Computed values

RPBE//rev-vdW-DF2 gives the reaction Mo((CH3)3CN)2Cl2* + Al(CH3)2* → Mo((CH3)3CN)2Cl* + Al(CH3)2Cl* on Mo(110) (remark: a lower path, on which other bonds change too, may exist; the barrier may be far too high, as the path may not begin at the reactant's lowest pose; further bonds break past the saddle) an activation barrier from reactants adsorbed at infinite separation of 1.14 eV. r²SCAN+rVV10//rev-vdW-DF2 predicts that the reaction CCHO* + O* → CCO* + OH* on the Ru(10-15) surface (remark: the same calculation in rev-vdW-DF2 missed its lab check) has an activation barrier from reactants adsorbed at infinite separation of 2.30 eV.